Calculations on an ordered CdS$_{0.5}$Se$_{0.5}$(11$\bar{2}$0) slab in R3m (4.2 Å thick) with PBE+D4 yield a calculated VBM–CBM gap of 2.0 eV.
With MACE-MPA-0 (machine-learned potential), we obtain for L12 TaCo$_{3}$ a formation enthalpy of -0.2 eV/atom.
With r2SCAN, we obtain for a sheet of AlGaSeS a mean in-plane stiffness (2D Young's modulus) of 80.65 N/m.
Calculations on FeCo$_{3}$ in P$\bar{6}$m2 with PBEsol yield an average volume per atom of 11 Å³ per atom.
With revPBE, we obtain for a FeCo$_{4}$(110) slab in I4/mmm (6.9 Å thick) a magnetic moment per atom of 1.9 μB per atom.
Calculations on a neutral Zr vacancy (site 2 of 2) in HfZr3O8 in Amm2 (24-atom cell) with PBEsol yield an average outward breathing displacement of the defect's nearest neighbours of 0.056 Å and a maximum host-atom displacement of 0.303 Å.
Calculations on a neutral Ge antisite on the Se site in a sheet of ordered GeS$_{0.5}$Se$_{0.25}$Te$_{0.25}$ (32 atoms per supercell) with WC yield a workfunction of 4.3 eV.
Calculations on Cl substituting for S in ZrSnSSe3 in P3m1 (1 in 4) with LAK (remark: doubtful: it includes the strain energy of another functional's geometry) yield a substitutional energy of -0.1 eV.
Calculations on a Ti$_{2}$NbN$_{3}$(001) slab in I4/mmm (6.5 Å thick) with PBEsol yield a workfunction of 3.0 eV.
With MACE-MPA-0 (machine-learned potential), we obtain for ordered Sn$_{0.25}$Si$_{0.75}$O$_{2}$ in C2/m a formation enthalpy of -2.4 eV/atom.
Calculations on a neutral missing N atom (next to 5 Ti and 1 Zr) in ZrTi$_{2}$N$_{3}$ in I4/mmm (30-atom supercell, referenced to the pure elements) with BLYP (remark: doubtful: it includes the strain energy of another functional's geometry) yield an E$_{form}$ of 3.2 eV.
Calculations on a S-phase MgCuAl$_{2}$(001) slab (14.2 Å thick) with PBEsol yield a N(E) within ~0.2 eV of E$_{F}$ of 0.357 states/eV per atom.